Calculated properties

Q: What does r2SCAN+rVV10 give for iPrOH adsorbed on Si(100)-(2×1), with one Cl on each dimer atom (molecular adsorbate, areal density 0.85 nm⁻²)?
A: The closest-contact distance between adsorbate H and surface Cl atoms not bonded to each other is 2.82 Å.

Task: estimate the r2SCAN+rVV10 result for SiMe2(NMe2)2 adsorbed on Si0.5Ge0.5(100)-(2×1), with one Cl on each dimer atom (molecular adsorbate, areal density 0.82 nm⁻²) (remark: the gap nearly closes, so it's sensitive to the cell and method; one random arrangement of the alloy).
Answer: closest-contact distance between adsorbate H and surface Cl atoms not bonded to each other 2.81 Å